compound; space group; case; method; remark; result; experiment
LaPdPt4; No. 65; -; DFT-PBE; doubtful: it includes the strain energy of another functional's geometry; energy of mixing ΔE_mix (reference states: LaPd5 and LaPt5, both in space group P6/mmm) 4.222 meV/atom; -
ordered Ga0.5Al0.5P0.5Sb0.5; No. 160; -; HSE06@PBE; -; computed band gap 0.89 eV; -
Cu; No. 225; (001) face, film thickness 8.9 Å; BLYP; -; work function 4.16 eV; work function 4.59 eV (fcc, single crystal, (001) face)
zinc-blende HgTe; -; (110) face, film thickness 9.2 Å; DFT-PBE; -; computed direct gap E_g,dir 0.693 eV; bulk HgTe (F-43m): band gap 0.0 eV (300 K)